First-principles data

- F/β-antimonene (adatom on a free-standing monolayer): HSE (remark: such sites, shapes and spins missed their lab check) perpendicular height of the F atom above the sheet's outermost atomic plane for q = 0 1.50 angstrom, Bader charge of the F atom in charge state 0 -0.77 e, μ_spin, net, at charge -1 0.0 Bohr magnetons, nearest-neighbour F–Sb distance in charge state -1 2.48 angstrom, perpendicular height of the F atom above the sheet's outermost atomic plane for q = -1 1.08 angstrom, Bader charge of the F atom in charge state -1 -0.84 e
- fluorine adatom on a free-standing trigonal-prismatic (2H) MoSe2 monolayer: HSE (remark: such sites, shapes and spins missed their lab check) perpendicular height of the F atom above the sheet's outermost atomic plane for q = 0 1.73 angstrom, Bader charge of the F atom in charge state 0 -0.61 e, μ_spin, net, at charge -1 0.0 Bohr magnetons, nearest-neighbour F–Se distance in charge state -1 2.52 angstrom, perpendicular height of the F atom above the sheet's outermost atomic plane for q = -1 1.70 angstrom, Bader charge of the F atom in charge state -1 -0.78 e